{"compound": "As1 F6 Tl1", "space_group": "R-3", "method": "PET-MAD-S 1.6 (machine-learned potential)", "mean atomic volume [Å³ per atom]": 15}
{"compound": "TlMgRhI6", "space_group": "P312", "method": "HSE06", "remark": "without LO-TO splitting", "top zone-centre optical mode [1/cm]": 219}
{"compound": "F2 O2 Sb1 Y1", "space_group": "P-4m2", "method": "TM", "directional harmonic mean hole mass ⟨1/mh*⟩⁻¹ [mₑ]": 1.062, "median optical transition energy [eV]": 6.301}
{"compound": "Cu1 Hf1 Sc1 Zn1", "space_group": "P4mm", "method": "AM05", "formation energy from the elements [eV/atom]": -0.2}
{"compound": "Pb1 Se2", "space_group": "I4/mcm", "system": "uniaxially strained by +0.75% along [100]", "method": "LAK", "calculated bandgap energy [eV]": 0.5}
{"compound": "tetragonal YOF", "lab value": "refractive index = 1.728 (tetragonal, at 589 nm, middle principal value)", "method": "HSE06+BSE", "exciton binding energy (lowest direct state) [eV]": 1.267, "lowest optically allowed excitonic transition energy [eV]": 5.933, "n at 589 nm including e–h interaction": 1.823}
{"compound": "Cl1 F3 Hg2 Tl4", "space_group": "C222", "method": "evGW@r2SCAN", "calculated bandgap energy [eV]": 3.3}
{"compound": "In1 Sc1 Zr1", "space_group": "P63/mmc", "method": "r2SCAN", "formation energy from the elements [eV/atom]": -0.4}